Calculated properties

- interstitial H near the interface of SiO2 on Si0.75Ge0.25(110) strained to Si, 5.2 Å into the amorphous SiO2 from interface 2, bonded to 1 O at charge +1, bonded to 1 Si at charge -1, Fermi level at the VBM of Si0.75Ge0.25, against H2 molecules: DFT (r2SCAN) (remark: one site in one model; its depth differs with its charge; not checked against measurements) formation energy for a defect charge of +1 0.98 eV, formation energy for a defect charge of -1 2.39 eV
- breaking of the Si-N bond by OH⁻(aq) in SiN_x modeled as the cluster Si(NH2)F2-N(SiH3)2, 3 additional explicit waters, etchant concentration 1 mol/L, associative mechanism, alternative to the lowest-energy path located: r2SCAN-D4/SMD//B3LYP-D4 (remark: this method missed its lab check; ωB97M-V's Si-N barriers are far below those from measured etch rates) Gibbs free energy barrier at 25 °C (largest rise from the reactants or any preceding minimum) 59.6 kJ mol⁻¹